DFT results

YF3 [No. 165], Cd at the Y position; r2SCAN, against HSE06's band edges; defect's donor level, below the conduction-band bottom 9.53 eV
Mg2AsN3 [No. 36], H at an interstitial site; r2SCAN, against HSE06's band edges; defect's donor level, below the conduction-band bottom 0.94 eV; defect's deepest level, from the nearer band edge 0.94 eV; defect's acceptor level, above the valence-band top 3.17 eV; formation energy of interstitial H⁺ at the valence-band top -0.82 eV
AgHg2BS4 [No. 31], Cu at the Hg position; r2SCAN, against HSE06's band edges; defect's donor level, below the conduction-band bottom 1.37 eV; defect's acceptor level, above the valence-band top 0.67 eV; defect's deepest level, from the nearer band edge 0.67 eV
Sn3GeO8 [No. 71], Br at an interstitial site; r2SCAN, against HSE06's band edges; defect's donor level, below the conduction-band bottom 0.67 eV; defect's deepest level, from the nearer band edge 1.42 eV